First-principles data

- reaction Ru(PhEt)(chd)* + O* → Ru(cyclo[CH2CHCHCHCHCH])(PhEt)* + OH* on Ru(10-15) precovered with 5.9 O per nm², 1.69 nm² cell, PhEt: ethylbenzene, chd: 1,3-cyclohexadiene: r²SCAN+rVV10//rev-vdW-DF2 (remark: the same calculation in rev-vdW-DF2 missed its lab check on clean surfaces' barriers; the barrier may be far too high, as the path may not begin at the reactant's lowest pose; the layer rearranges into a higher form than its reference, and a lower one may exist; the search may have missed a lower arrangement of the layer; a lower path, on which other bonds change too, may exist; the clean surface was searched harder than the layer; only an estimate, as no saddle converged; the clean surface's cell may differ in width) ΔETS relative to the clean surface (gas-phase reference for both) 3.24 eV
- the reaction MoCp2Cl2* + H* → MoCpCl2* + CpH* on Mo(110) precovered with 11.4 H per nm², 1.75 nm² cell: rev-vdW-DF2 (remark: this method missed its lab check on clean surfaces' barriers; the clean surface was searched harder than the layer; only an estimate, as no saddle converged; it binds differently on the clean surface; the clean surface's cell may differ in width; the clean surface's value is doubtful) ΔETS relative to the clean surface (gas-phase reference for both) 0.88 eV
- reaction Rh(CH2CHCHCH2)(Cp)* → Rh(CH2CHCHCH)(Cp)* + H* on Rh(111) precovered with 10.2 O per nm², periodic surface cell of 1.57 square nanometres: RPBE//rev-vdW-DF2 (remark: it binds differently on the clean surface) ΔETS relative to the clean surface (gas-phase reference for both) 1.22 eV